Calculated properties

| Formula | Symmetry | Method | Mean interband ε″ (800–2500 nm) |
|---|---|---|---|
| Pd9In2Bi | P4/mmm | r²SCAN | 41 |
| Sc3ZrCo4 | P4/mmm | r²SCAN | 11 |
| Sc3Ag2Zn | P4/mmm | r²SCAN | 22 |
| NbSn2 | P6222 | r²SCAN | 22 |
| Y4CuTe3 | Cmmm | r²SCAN+rVV10 | 20 |
| VNiPt | Pmmm | r²SCAN | 38 |
| TaIr2Ge2 | Pnnm | r²SCAN | 14 |
| NiCu2Au | Pmmm | r²SCAN | 36 |
| CoPd2Se6 | C2/m | r²SCAN+rVV10 | 22 |
| TiMnPd2 | I4/mmm | r²SCAN | 45 |
| Sr2Mg3AlSn4 | P-4m2 | r²SCAN | 10 |
| Zr3Zn4Al2 | C2/m | r²SCAN | 24 |
| Y4ZnPSe2 | P2/m | r²SCAN | 22 |
| Mg2NbRh3 | P-3m1 | r²SCAN | 48 |
| Ag5S | Cmmm | r²SCAN | 12 |
| TiPt | Cmcm | r²SCAN | 42 |
| Ti4AgGaC2 | P6_3/mmc | r²SCAN | 36 |
| Hf2RuIr | P4/mmm | r²SCAN | 24 |
| Ti2RhIr | Cmcm | r²SCAN | 38 |
| SmAgAs2 | P4/nmm | r²SCAN | 13 |
| RhPt3B2 | Pm | r²SCAN | 21 |
| Ti3GeC2 MAX phase | - | r²SCAN | 27 |
| YCoAl5 | P4/mmm | r²SCAN | 21 |
| Cu5Au4 | I4/mmm | r²SCAN | 18 |
| CaPt2Si4 | Pnma | r²SCAN | 26 |
| Ta2Tc | I4/mmm | r²SCAN | 24 |
| Pd5PbP | P4/mmm | r²SCAN | 30 |
| Sc2Pt5Zn | Pbam | r²SCAN | 22 |
| La4PdPtI2 | P2/m | r²SCAN+rVV10 | 21 |
| LaNiAl5 | P4/mmm | r²SCAN | 25 |
| Pd5Cu2In | I4/mmm | r²SCAN | 50 |
| Hg2GaCl | P2_1/m | r²SCAN+rVV10 | 7.4 |